Computed values

ZB GaAs, Pd-on-Ga substitution, charge -1, spin 1, about C3v symmetry, nucleus: Ga with 4 As at 2.45 to 2.47 Å, 3.95 Å from the atom with the most spin, mean of 6 alike by PBEsol on HSE06 geometries (remark: the ground state is unsure; sensitive to the k-mesh) → net spin on the atom (in its Voronoi cell) 0.026 electrons
m-ZrO2, Al–Al complex (Al(Zr)–Al(Zr)), charge -1, spin 1/2, about C1 symmetry, nucleus: Zr with 7 O at 2.03 to 2.33 Å, 2.22 Å from the atom with the most spin by HSE06 (remark: this charge is never the stable one; the isotropic part lacks core polarization) → axial ⁹¹Zr hyperfine coupling b (A∥ = a + 2b) -1.57 MHz